Simulation summary

Within r2SCAN, of the electrons alone, at long wavelengths, CsTlWO4 in P-1 is found to have an index of refraction of 1.843 and a linear birefringence of 0.089.
Within r²SCAN, Lu6Be5F28 in I-4m2 (remark: without LO-TO splitting) is found to have a highest Γ-point phonon frequency of 878 1/cm.
Within r²SCAN, Ga4Al2O9 in P-3c1 is found to have a mh* along the heaviest direction of 2.66 mₑ, a VB1–VB2 splitting at the VBM of 0.18 eV, a smallest splitting between the lowest and next conduction bands near the conduction band minimum of 1.10 eV, a smallest separation ΔE_min to the next band for near-edge hole states of 0.00 eV, an absolute CBM offset between spin channels of 0.00 eV and an abs(Ev↑ − Ev↓) of 0.00 eV.
Within HSE06, TaSbO4 in Cc is found to have a computed Eg of 3.78 eV. Experimentally, TaSbO4 (phase not stated) has a band gap of 3.7 eV (powder).